Calculated properties

Crystal  Space group  System  Method  Remark  Result
bare RuAl(110)  -  C atom (bonded to 3 H and Pt, and to 2 Ru of the surface) of intact adsorbed Pt(MeCp)Me3, coverage 1.00 per nm²  PBEsol ΔSCF on r²SCAN+rVV10 geometries  not checked against measurements; partly dissociated, with a bond stretched by over 18%; at best metastable, as a reacted form is lower  C 1s binding energy plus the adsorbate-free surface's work function, minus the 1s binding energy of C bonded to 3 H and Pt in gas-phase Pt(MeCp)Me3 -0.21 eV
4H-SiC  P63mc  Si on C's site, 4H polytype, charge 0, on the C site with 4 Si at 1.89 Å, atom: C with 4 Si at 1.89 to 1.90 Å, 5.0 Å from the defect  HSE06 ΔSCF on r²SCAN geometries  such values missed their lab check  C 1s binding energy shift with respect to the corresponding site in the pristine bulk 0.07 eV; C 1s BE shift referenced to the mean over C sites in the pristine host 0.10 eV
Si(100)-(2×1) with two H atoms per dimer, one at each end  -  C atom (in C4H10AlO; bonded to H, O and 2 C) of the adsorbed product of the step Si-H* + AlMe2(OiPr) → Si-AlMe(OiPr)* + CH4, surface coverage 0.85 nm⁻²  HSE06 ΔSCF on r²SCAN+rVV10 geometries  not checked against measurements; the product may have lower forms  ΔEB(C 1s) relative to C bound to H, O and 2 C in the free Me2Al(OiPr) molecule -1.05 eV
(101) surface of α-cristobalite SiO2 with a single-silanol density of 4.9 nm⁻²  -  C atom (in C2H5Cl3Ta; bonded to 3 H and C) of the adsorbed product of the step O-TaCl4* + BEt3 → O-TaEtCl3* + BEt2Cl (earlier: TaCl5 binds at O-H and loses Cl as HCl), surface coverage 0.61 nm⁻²  r²SCAN ΔSCF on r²SCAN+rVV10 geometries  not checked against measurements; the product may have lower forms  core-level C 1s binding-energy shift (relative to C bonded to 3 H and C in gaseous BEt3) 0.04 eV; initial-state part of the C 1s shift (relative to C bonded to 3 H and C in gaseous BEt3) 0.89 eV; final-state (screening) part of the C 1s shift (relative to C bonded to 3 H and C in gaseous BEt3) -0.85 eV
bare Mo(110)  -  C atom (bonded to H and 2 C, and to 2 Mo of the surface; one of 2 alike) of intact adsorbed Mo(C6H6)2, coverage 0.89 per nm²  PBEsol ΔSCF on r²SCAN+rVV10 geometries  not checked against measurements; partly dissociated, with a bond stretched by over 18%; at best metastable, as a reacted form is lower  core-level C 1s binding-energy shift (relative to C bonded to H, 2 C and Mo in gaseous Mo(C6H6)2, after adding the adsorbate-free surface's work function) -0.97 eV
β-Si3N4(0001) surface with 6.0 OH and 6.0 NH groups per nm²  -  C atom (in C8H25HfN4; bonded to 3 H and N; C-N 1.44 Å; one of 6 alike) of reacted Hf(NMe2)4 (turned into C8H25HfN4 (with H from the slab, on O)), surface coverage 0.67 nm⁻²  r²SCAN ΔSCF on r²SCAN+rVV10 geometries  not checked against measurements; the surface is metastable, as it has a lower form; other products may be lower  C 1s BE shift from C attached to 3 H and one N in TDMAHf vapor -0.28 eV; initial-state (IS) shift of the C 1s core-electron binding energy from that of C attached to 3 H and N in gaseous Hf[N(CH₃)₂]₄ 0.51 eV; part of the C 1s core-level shift arising from screening of the core hole, referenced to C bonded to 3 H and N in tetrakis(dimethylamino)hafnium vapor -0.79 eV
Ir(111)-(2×2)-O (θ = 1/4, fcc sites)  -  C atom (bonded to H and 2 C; C-C 1.36 to 1.47 Å; one of 2 alike) of intact adsorbed MgCp2, surface coverage 0.98 nm⁻²  RPBE ΔSCF on r²SCAN+rVV10 geometries  not checked against measurements; partly dissociated, with a bond stretched by over 18%  core-level C 1s binding-energy shift (relative to C bonded to H, 2 C and Mg in gaseous MgCp2, after adding the adsorbate-free surface's work function) -0.96 eV
monoclinic HfO2(-111) hydroxylated to 2.3 bridged and 2.3 terminal OH groups/nm²  -  C atom (bonded to 2 F and 2 C; one of 4 alike) of intact adsorbed octafluorocyclobutane, surface coverage 0.76 nm⁻²  HSE06 ΔSCF on r²SCAN+rVV10 geometries  not checked against measurements  core-level C 1s binding-energy shift (relative to C bonded to 2 F and 2 C in gaseous C4F8) -0.45 eV
Ru(0001)-p(2×2)-O (θ = 1/4, hcp sites)  -  C atom (bonded to 2 H, N and C; C-N 1.46 Å, C-C 1.51 Å; one of 2 alike) of intact adsorbed NEt3, surface coverage 0.99 nm⁻²  RPBE ΔSCF on r²SCAN+rVV10 geometries  not checked against measurements  core-level C 1s binding-energy shift (relative to C bonded to 2 H, N and C in gaseous NEt3, after adding the adsorbate-free surface's work function) -0.55 eV
pristine Cu(111)  -  C atom (bonded to 2 H, N and C; one of 2 alike) of intact adsorbed ethylenediamine, surface coverage 1.14 nm⁻²  PBEsol ΔSCF on r²SCAN+rVV10 geometries  not checked against measurements; the hole is probably overscreened in this small cell  core-level C 1s binding-energy shift (relative to C bonded to 2 H, N and C in gaseous ethylenediamine, after adding the adsorbate-free surface's work function) 0.18 eV
bare TiN(100)  -  C atom (bonded to 2 H, N and C; one of 3 alike) of intact adsorbed NEt3, coverage 0.86 per nm²  RPBE ΔSCF on r²SCAN+rVV10 geometries  not checked against measurements; the hole is probably overscreened in this small cell  core-level C 1s binding-energy shift (relative to C bonded to 2 H, N and C in gaseous NEt3, after adding the adsorbate-free surface's work function) -1.28 eV
pristine W(110)  -  C atom (bonded to H and 2 N, and to 2 W of the surface) of intact adsorbed 1,2,4-triazole, surface coverage 0.88 nm⁻²  r²SCAN ΔSCF on r²SCAN+rVV10 geometries  not checked against measurements  core-level C 1s binding-energy shift (relative to C bonded to H and 2 N in gaseous triazole, 1.32 and 1.34 Å from its heavy neighbours, after adding the adsorbate-free surface's work function) -1.90 eV; initial-state part of the C 1s shift (relative to C bonded to H and 2 N in gaseous triazole, 1.32 and 1.34 Å from its heavy neighbours, after adding the adsorbate-free surface's work function) 1.53 eV; final-state (screening) part of the C 1s shift (relative to C bonded to H and 2 N in gaseous triazole, 1.32 and 1.34 Å from its heavy neighbours, after adding the adsorbate-free surface's work function) -3.43 eV
uncovered (111) face of CoSi2 with a terminal silicon–cobalt–silicon trilayer  -  C atom (in C8H21N2Si; bonded to 2 H, N and C; one of 4 alike) of reacted SiH2(NEt2)2 (split into C8H21N2Si (on Co and Si) and H (on Co)), surface coverage 0.91 nm⁻²  PBEsol ΔSCF on r²SCAN+rVV10 geometries  not checked against measurements; other products may be lower  core-level C 1s binding-energy shift (relative to C bonded to 2 H, N and C in gaseous SiH2(NEt2)2, after adding the adsorbate-free surface's work function) 0.00 eV
bare α-Al2O3(0001)  -  C atom (bonded to 2 H, C and Ga; one of 2 alike) of intact adsorbed GaEt3, coverage 0.73 per nm²  r²SCAN ΔSCF on r²SCAN+rVV10 geometries  not checked against measurements; at best metastable, as a reacted form is lower  core-level C 1s binding-energy shift (relative to C bonded to 2 H, C and Ga in gaseous GaEt3) -0.27 eV; initial-state part of the C 1s shift (relative to C bonded to 2 H, C and Ga in gaseous GaEt3) 0.64 eV; final-state (screening) part of the C 1s shift (relative to C bonded to 2 H, C and Ga in gaseous GaEt3) -0.91 eV
clean (001) face of TiSi2 in the C54 structure  -  C atom (bonded to 3 H and C) of intact adsorbed C2H6, surface coverage 0.64 nm⁻²  r²SCAN ΔSCF on r²SCAN+rVV10 geometries  not checked against measurements; the thin slab distorts; the surface is metastable, as it has a lower form  C 1s binding energy shift with respect to C bound to 3 H and another C in gaseous C2H6 (adsorbate-free surface's work function added) -1.39 eV; carbon 1s binding energy shift excluding final-state relaxation (measured from C with 3 H and one C as bonded neighbours in C2H6 vapour, aligned to the vacuum level by adding the adsorbate-free work function) 0.63 eV; ΔBE_final-state(C 1s) relative to C bonded to 3 H and C in C2H6(g) after adding Φ of the adsorbate-free surface -2.02 eV
bare hexagonal La2O3(0001)  -  C atom (in C3H9Si; bonded to 3 H and Si, and to La of the surface) of the adsorbed product of the step SiMe3(NMe2) → SiMe3* + NMe2*, coverage 0.83 per nm²  r²SCAN ΔSCF on r²SCAN+rVV10 geometries  not checked against measurements; the product may have lower forms; a little less sure, as it converged slowly  C 1s core-level shift relative to C bonded to 3 H and one Si in gas-phase SiMe3(NMe2) -0.83 eV; ΔBE_FS(C 1s) (final-state term, vs C bonded to 3 H and Si in gas-phase Me3SiNMe2) -1.13 eV
bare amorphous InGaZnO4  -  C atom (bonded to 2 H, O and C; C-O 1.41 Å, C-C 1.51 Å; one of 3 alike) of intact adsorbed Si(OEt)4, coverage 0.86 per nm²  HSE06 ΔSCF on r²SCAN+rVV10 geometries  not checked against measurements; one small patch, and a learned potential made the glass; at best metastable, as a reacted form is lower  core-level C 1s binding-energy shift (relative to C bonded to 2 H, O and C in gaseous Si(OEt)4) 0.00 eV
clean GaN(10-10) surface  -  C atom (in C3H9Si; bonded to 3 H and Si; C-Si 1.86 Å; one of 2 alike) of the adsorbed product of the step SiMe3(NMe2) → SiMe3* + NMe2*, surface coverage 1.01 nm⁻²  HSE06 ΔSCF on r²SCAN+rVV10 geometries  not checked against measurements; the product may have lower forms  C 1s core-level shift relative to C bonded to 3 H and one Si in gas-phase SiMe3(NMe2) -1.12 eV
clean (010) surface of β-Ga2O3  -  C atom (in C5HF6O2; bonded to H and 2 C, and to Ga of the surface) of reacted hexafluoroacetylacetone (enol) (split into C5HF6O2 (on Ga and O) and H (on O)), surface coverage 0.73 nm⁻²  PBEsol ΔSCF on r²SCAN+rVV10 geometries  not checked against measurements; the surface is metastable, as it has a lower form; other products may be lower  C 1s CLS (ref. C bonded to H and 2 C in Hhfac gas) -1.30 eV
pristine Rh(111)  -  C atom (in C10H10Co2O4; bonded to C and 2 Co, and to 3 Rh of the surface) of reacted dicobalt hexacarbonyl tert-butylacetylene (split into C10H10Co2O4 (on Rh) and 2 × CO (on Rh)), surface coverage 1.01 nm⁻²  RPBE ΔSCF on r²SCAN+rVV10 geometries  not checked against measurements; other products may be lower  core-level C 1s binding-energy shift (relative to C bonded to H, C and 2 Co in gaseous CCTBA, after adding the adsorbate-free surface's work function) -1.04 eV
SiO2 on the {0001} faces of 4H-SiC (structural model 3)  -  C atom (bonded to 1 O at 1.48 Å and 3 Si at 1.89 to 1.91 Å; 3.2 Å from the defect's centre; 0.8 Å into the 4H-SiC from the interface at the C face (000-1) of 4H-SiC) at a C dangling bond (backed by three Si) with added F (charge 0; at the interface at the C face (000-1) of 4H-SiC) in a stack  r²SCAN ΔSCF on HSE06 geometries  atoms' shifts narrowly missed their lab check; one small model of the interface  defect-induced shift in the C 1s binding energy of the same atom 0.03 eV
hydroxylated bixbyite Y2O3(111) substrate with 3.1 × 10¹⁴ bridging OH groups/cm²  -  C atom (in C2H5S; bonded to 3 H and C) of the adsorbed product of the step OH* + EtSH → SEt* + H2O, surface coverage 0.52 nm⁻²  HSE06 ΔSCF on r²SCAN+rVV10 geometries  not checked against measurements; the product may have lower forms  ΔEB(C 1s) relative to C bonded to 3 H and C in C2H5SH(g) -1.49 eV
pristine Ta(110)  -  C atom (in C2H5S; bonded to 3 H and C) of reacted EtSH (split into C2H5S (on Ta) and H (on Ta)), surface coverage 0.81 nm⁻²  r²SCAN ΔSCF on r²SCAN+rVV10 geometries  not checked against measurements; other products may be lower  core-level C 1s binding-energy shift (relative to C bonded to 3 H and C in gaseous EtSH, after adding the adsorbate-free surface's work function) -0.88 eV; initial-state part of the C 1s shift (relative to C bonded to 3 H and C in gaseous EtSH, after adding the adsorbate-free surface's work function) 1.06 eV; final-state (screening) part of the C 1s shift (relative to C bonded to 3 H and C in gaseous EtSH, after adding the adsorbate-free surface's work function) -1.94 eV